Simulation summary

crystal	space group	system	theory	remark	result
cubic Ir1 Ni1	Pm3̄m	lattice parameters set to IrAl values	r2SCAN	-	mean density of states in a window of roughly ±0.2 eV centred on EF 1.246 states/eV per atom; mean Fermi velocity ⟨vF⟩ 3.901 10⁵ m/s; largest on-site spin moment 0.000 μB
tetragonal Au8 Sn1	I4/mmm	lattice parameters set to Pt₈Sn values	PBEsol+SOC	doubtful	mean density of states in a window of roughly ±0.2 eV centred on EF 0.280 states/eV per atom